r2SCAN run on amorphous InGaZnO4 of low density (4.75 g/cm³), 11 non-hydroxyl O atoms (those within 4 Å of the defect) at interstitial H (charge -1; as a hydroxyl; nearest metals In at 2.6 Å, Zn at 2.7 Å, In at 2.7 Å, Ga at 3.0 Å and Ga at 3.1 Å) (remark: not checked against measurements; a learned potential made the glass; metals trap two of the electrons, and in HSE06 such forms are almost never as stable as charge +1; without the cell's charged background, about 0.2 eV higher per unit of positive charge) finished: mean O 1s binding energy shift in the initial-state approximation, relative to the same atoms without the defect = -0.13 eV